| compound | symmetry | case | method | remark | result |
|---|---|---|---|---|---|
| CoNi3Mn2 | P2/m | on the lattice of CoNi3Al2 | PBEsol | - | density of states within about 0.2 eV of the Fermi energy 0.868 states/eV per atom; spin polarization around the Fermi energy -7.04 %; max. atomic spin moment m<sub>s</sub> 3.231 μ_B |
| Pt<sub>5</sub>Al | No. 189 | on the lattice of Pt5In | PBEsol | - | density of states within about 0.2 eV of the Fermi energy 1.052 states/eV per atom |
| SrCu<sub>2</sub>GeP | No. 107 | - | optB88-vdW | - | density of states within about 0.2 eV of the Fermi energy 0.251 states/eV per atom |
| NaO3 | P21 | at 10 GPa | AM05 | doubtful: the cells may differ in a second way, such as a distortion that only some of them made, so their differences needn't come from the stated change | density of states within about 0.2 eV of the Fermi energy 0.537 states/eV per atom |
| InZn | No. 227 | - | PBEsol | - | density of states within about 0.2 eV of the Fermi energy 0.381 states/eV per atom |
| SnGe<sub>4</sub>C | No. 119 | at 3 GPa | LDA | - | density of states within about 0.2 eV of the Fermi energy 0.151 states/eV per atom |
| Ru2Ir2Co | Immm | - | LDA | - | density of states within about 0.2 eV of the Fermi energy 1.144 states/eV per atom; spin polarization around the Fermi energy 2.44 %; max. atomic spin moment m<sub>s</sub> 0.394 μ_B |
| CaLuZn | No. 107 | on the lattice of CaLaZn | WC | - | density of states within about 0.2 eV of the Fermi energy 0.922 states/eV per atom; mean magnitude of the group velocity on the Fermi surface 3.214 10⁵ m/s |
| B19 MoIr | No. 51 | -1% biaxial strain in the (001) plane | HSEsol+SOC | - | density of states within about 0.2 eV of the Fermi energy 0.537 states/eV per atom; mean magnitude of the group velocity on the Fermi surface 6.280 10⁵ m/s; elastic strain energy 7.111 meV/atom; average in-plane normal stress (+ tensile, − compressive) -7.897 GPa |
| NaCl-type scandium monosulphide | - | +2.4% uniaxial strain along [110] | HSEsol | - | density of states within about 0.2 eV of the Fermi energy 0.400 states/eV per atom; mean magnitude of the group velocity on the Fermi surface 9.285 10⁵ m/s; elastic strain energy 3.942 meV/atom; σ<sub>uniaxial</sub> (tensile > 0) 2.815 GPa |
| PtNiGe<sub>2</sub>Si<sub>2</sub> | No. 166 | - | HISS | - | density of states within about 0.2 eV of the Fermi energy 0.248 states/eV per atom |
| ScAu<sub>2</sub>Sb | No. 139 | - | PBEsol | - | density of states within about 0.2 eV of the Fermi energy 0.394 states/eV per atom; mean magnitude of the group velocity on the Fermi surface 7.393 10⁵ m/s; arithmetic mean of the Voigt and Reuss shear moduli 23.75 GPa; modulus of elasticity (Hill average) 66.64 GPa; C<sub>11</sub> 149.0 GPa; C<sub>12</sub> 91.58 GPa |